Computed values

| Crystal | Case | Method | Remark | Ir–H bond length [angstrom] | Smallest bonded Ir–Ir distance [angstrom] | Maximum Ir–Ir bond length [angstrom] |
|---|---|---|---|---|---|---|
| bare Ir(111) | surface Ir atom (bonded to H and 9 Ir; 0.1 Å above the adsorbate-free surface's top heavy atom) beside reacted HCl (split into Cl (on Ir) and H (on Ir)), coverage 0.98 per nm² | r²SCAN+rVV10 | other products may be lower | 1.59 | 2.70 | 2.74 |